Calculated properties

| crystal | case | method | remark | result |
|---|---|---|---|---|
| theta-Al2O3 | pair made of a Ga-for-Al substitution and H at an interstitial site (Ga_Al–H_i), net charge 0, electron spin 1/2, host Al site with 4 bonds to O averaging 1.77 Å, symmetry close to C1 | r2SCAN on HSE06 geometries | this charge is never the stable one | net spin on all the Al atoms 0.04 electrons; net spin on all the Ga atoms 0.03 electrons; net spin on all the H atoms 0.51 electrons; net spin on all the O atoms 0.42 electrons |
| 2H-AlN | pair made of a Hf-for-Al substitution and a Si-for-Al substitution (HfAl–SiAl), charge state +1, total spin 1/2, approximate point group C1 | HSE | sensitive to the k-mesh | net spin on all the Al atoms 0.22 electrons; net spin on all the Hf atoms 0.49 electrons; net spin on all the N atoms 0.27 electrons; net spin on all the Si atoms 0.02 electrons |